[HSE06-D3(BJ)//r2SCAN+rVV10] amorphous SiO₂ with 4.1 OH/nm², Si2Cl6 adsorbed on a full inhibitor layer of (dimethylamino)trimethylsilane (bound by SiMe3(NMe2) + H* → SiC3H9* + C2H7N; 2.8 per nm²), less one molecule per cell,, 1.45 nm² cell (remark: not checked against measurements; one patch of a glass that a learned potential made; the slab has a lower form): molecular adsorption energy (negative if bound) = -0.69 eV